First-principles data

Formula & Symmetry & Theory & Result \\
\hline
Ca$_{6}$AsP$_{2}$Cl$_{3}$ & C2/m, monoclinic & r2SCAN+rVV10 shifted to the HSE06 gap & refractive index at 589 nm (perpendicular to the ab plane) 2.47; refractive index at 589 nm (along b) 2.63; refractive index at 589 nm (along a) 2.63 \\
KTl2Sc3F12 & R-3m & r2SCAN shifted to the HSE06 gap & refractive index at 589 nm (across c) 1.56; refractive index at 589 nm (along c) 1.61 \\
CrCdF$_{5}$ & C2/c, monoclinic & r2SCAN+U shifted to the HSE06 gap & refractive index at 589 nm (along c) 1.51; refractive index at 589 nm (along b) 1.54; refractive index at 589 nm (perpendicular to the bc plane) 1.56 \\
Bi$_{2}$GaRbCs$_{2}$ & Ibam, orthorhombic & r2SCAN+rVV10 shifted to the HSE06 gap & refractive index at 589 nm (along a) 3.39; refractive index at 589 nm (along b) 3.06; refractive index at 589 nm (along c) 3.56 \\
Sc(NO$_{3}$)$_{2}$(OH)·3H$_{2}$O & P$\bar{1}$, triclinic & r2SCAN+rVV10 shifted to the HSE06 gap & refractive index at 589 nm (at 38° from c) 1.45; refractive index at 589 nm (at 37° from b) 1.67; refractive index at 589 nm (at 32° from a) 1.73 \\
Tl$_{3}$InAs$_{2}$O$_{8}$ & C2/m, monoclinic & r2SCAN shifted to the HSE06 gap & refractive index at 589 nm (along b) 2.11; refractive index at 589 nm (at 17° from c) 2.12; refractive index at 589 nm (at 17° from a) 2.21 \\
C$_{2}$H$_{3}$ClCu$_{2}$N$_{4}$S & C2/c, monoclinic & r2SCAN+rVV10 shifted to the HSE06 gap & refractive index at 589 nm (along b) 1.85; refractive index at 589 nm (at 25° from c) 2.01; refractive index at 589 nm (at 38° from a) 2.07 \\
Mn$_{3}$Ba$_{4}$O$_{10}$ & Cmce, orthorhombic & r2SCAN+U shifted to the HSE06 gap & refractive index at 589 nm (along a) 2.22; refractive index at 589 nm (along b) 2.30; refractive index at 589 nm (along c) 2.28 \\
C$_{10}$H$_{10}$Cl$_{6}$CoN$_{2}$ & P$\bar{1}$, triclinic & r2SCAN+rVV10 shifted to the HSE06 gap & refractive index at 589 nm (at 40° from c) 1.68; refractive index at 589 nm (at 53° from c) 1.72; refractive index at 589 nm (at 26° from a) 1.85 \\
TaS$_{2}$Br & Cmcm, orthorhombic & r2SCAN+rVV10 shifted to the HSE06 gap & refractive index at 589 nm (along a) 3.53; refractive index at 589 nm (along b) 2.76; refractive index at 589 nm (along c) 3.41 \\
CuY$_{2}$RbS$_{4}$ & Cmcm, orthorhombic & r2SCAN shifted to the HSE06 gap & refractive index at 589 nm (along a) 2.49; refractive index at 589 nm (along b) 2.41; refractive index at 589 nm (along c) 2.57 \\
C$_{6}$H$_{4}$BrNO$_{2}$Pb & C2/c, monoclinic & r2SCAN+rVV10 shifted to the HSE06 gap & refractive index at 589 nm (at 38° from c) 1.84; refractive index at 589 nm (along b) 2.03; refractive index at 589 nm (at 35° from a) 2.05 \\
Ga$_{2}$S$_{3}$ (gallium(III) sulfide) & Cm, monoclinic & r2SCAN+rVV10 shifted to the HSE06 gap & refractive index at 589 nm (along b) 2.33; refractive index at 589 nm (at 7° from a) 2.35; refractive index at 589 nm (nearly perpendicular to the ab plane) 2.40 \\
C$_{6}$H$_{4}$F$_{8}$N$_{2}$P$_{4}$ & P$\bar{1}$, triclinic & r2SCAN+rVV10 shifted to the HSE06 gap & refractive index at 589 nm (nearly perpendicular to the ab plane) 1.67; refractive index at 589 nm (at 10° from a) 1.68; refractive index at 589 nm (at 12° from b) 1.75 \\
monoclinic Br2H2U & C2/m & r2SCAN+rVV10 shifted to the HSE06 gap & refractive index at 589 nm (nearly perpendicular to the ab plane) 2.24; refractive index at 589 nm (along b) 2.49; refractive index at 589 nm (at 7° from a) 2.53 \\
LiPdCl4 & P21/c & r2SCAN+rVV10 shifted to the HSE06 gap & refractive index at 589 nm (along c) 2.50; refractive index at 589 nm (perpendicular to the bc plane) 2.66; refractive index at 589 nm (along b) 4.56 \\
C28H40Cl4N2Nb & P1 & r2SCAN+rVV10 shifted to the HSE06 gap & refractive index at 589 nm (at 57° from b) 1.84; refractive index at 589 nm (at 34° from c) 1.88; refractive index at 589 nm (at 34° from b) 1.98 \\
RuOF$_{3}$ & P2$_{1}$2$_{1}$2$_{1}$, orthorhombic & r2SCAN shifted to the HSE06 gap & refractive index at 589 nm (along a) 2.48; refractive index at 589 nm (along b) 3.62; refractive index at 589 nm (along c) 2.66 \\
MgCaCl$_{4}$ & P2/m, monoclinic & r2SCAN+rVV10 shifted to the HSE06 gap & refractive index at 589 nm (nearly perpendicular to the bc plane) 1.68; refractive index at 589 nm (along b) 1.72; refractive index at 589 nm (at 4° from c) 1.73 \\
SnGa$_{4}$Sb$_{2}$Te & I$\bar{4}$2m, tetragonal & r2SCAN+rVV10 shifted to the HSE06 gap & refractive index at 589 nm (across c) 5.00; refractive index at 589 nm (along c) 4.92 \\
C$_{24}$H$_{26}$N$_{2}$O$_{14}$Zn$_{2}$ & P$\bar{1}$, triclinic & r2SCAN+rVV10 shifted to the HSE06 gap & refractive index at 589 nm (at 39° from a) 1.57; refractive index at 589 nm (at 35° from c) 1.87; refractive index at 589 nm (at 11° from b) 1.90 \\
LiLuSiO4 & Pnma & r2SCAN shifted to the HSE06 gap & refractive index at 589 nm (along a) 1.75; refractive index at 589 nm (along b) 1.73; refractive index at 589 nm (along c) 1.72 \\
C$_{36}$H$_{24}$N$_{6}$O$_{8}$S$_{4}$Zn$_{2}$ & P$\bar{1}$, triclinic & r2SCAN+rVV10 shifted to the HSE06 gap & refractive index at 589 nm (at 49° from b) 1.75; refractive index at 589 nm (at 44° from a) 1.87; refractive index at 589 nm (at 8° from c) 2.00 \\
PaRbCsBr$_{6}$ & P$\bar{3}$1c, trigonal & r2SCAN+rVV10 shifted to the HSE06 gap & refractive index at 589 nm (across c) 1.69; refractive index at 589 nm (along c) 1.67 \\